First-principles data

formula	space group	system	expt.	theory	remark	result
KNbSe$_{3}$ (potassium niobium selenide)	#160	-	-	r²SCAN	-	direction-averaged hole mass m$_{h}$ (harmonic mean) 0.517 m_e
germanium difluoride (GeF$_{2}$)	#62	-	-	DFT-LDA	doubtful	direction-averaged hole mass m$_{h}$ (harmonic mean) 7.369 m_e
Sb2OTe2	-	sheet	-	PBE+D3(BJ)	-	direction-averaged hole mass m$_{h}$ (harmonic mean) 0.469 m_e
titanium dioxide (TiO$_{2}$)	#137	with the lattice vectors of HfO$_{2}$	unstrained TiO2 (anatase, I41/amd): hole mass 0.8 m_e	optB88-vdW	-	direction-averaged hole mass m$_{h}$ (harmonic mean) 1.362 m_e
brannerite-type zinc metavanadate	-	-	-	DFT-LDA	-	direction-averaged hole mass m$_{h}$ (harmonic mean) 1.132 m_e
GaAl$_{3}$O$_{6}$ (gallium aluminum oxide)	#146	(0001) in-plane biaxial strain of +2.4%	-	GGA-PBE	doubtful	direction-averaged hole mass m$_{h}$ (harmonic mean) 0.986 m_e
GaAlP2	P3m1	-0.75% uniaxial strain along [11-20]	-	GGA-PBE	-	direction-averaged hole mass m$_{h}$ (harmonic mean) 0.312 m_e; strain energy per atom 0.506 meV/atom; uniaxial normal stress (compression negative) -0.984 GPa
GeSc$_{2}$Se$_{2}$Te$_{2}$	#119	under uniaxial strain of +1.5% in the [100] direction	-	r²SCAN	-	direction-averaged hole mass m$_{h}$ (harmonic mean) 0.426 m_e; strain energy per atom 2.154 meV/atom; uniaxial normal stress (compression negative) 1.747 GPa
silicon carbide (SiC)	#156	-	SiC (4H, P63mc): hole mass 1 m_e (300 K)	GGA-PBE	-	direction-averaged hole mass m$_{h}$ (harmonic mean) 0.560 m_e
InGaS$_{2}$ (indium gallium sulfide)	-	freestanding sheet	-	GLLB-SC	doubtful	direction-averaged hole mass m$_{h}$ (harmonic mean) 5.547 m_e
NaLiMn$_{2}$O$_{4}$ (sodium lithium manganese oxide)	#3	under uniaxial strain of -3% in the [001] direction	-	GGA-PBEsol	-	direction-averaged hole mass m$_{h}$ (harmonic mean) 0.929 m_e; maximum local spin moment 2.978 μ_B; strain energy per atom 5.418 meV/atom; uniaxial normal stress (compression negative) -5.953 GPa
Sr$_{2}$HfTiO$_{6}$ (strontium hafnium titanium oxide)	#123	+1% [100] uniaxial strain, lateral dimensions fixed	-	PBE+U	doubtful	direction-averaged hole mass m$_{h}$ (harmonic mean) 1.243 m_e
Zn$_{6}$SSe$_{3}$Te$_{2}$	#156	under 4.5 GPa	-	GLLB-SC	-	direction-averaged hole mass m$_{h}$ (harmonic mean) 0.285 m_e
GeSi2N4	Cc	-1% biaxial strain in the (001) plane	-	GFN1-xTB (tight binding)	doubtful	direction-averaged hole mass m$_{h}$ (harmonic mean) 2.740 m_e
Ba$_{3}$ZrTi$_{2}$O$_{9}$ (barium zirconium titanium oxide)	#35	(100) in-plane biaxial strain of +1.6%	-	LAK	doubtful	direction-averaged hole mass m$_{h}$ (harmonic mean) 1.330 m_e
BaPbZr2O6	Pmm2	+1.6% uniaxial strain along [001], other dimensions held	-	GGA-PBE	doubtful	direction-averaged hole mass m$_{h}$ (harmonic mean) 1.786 m_e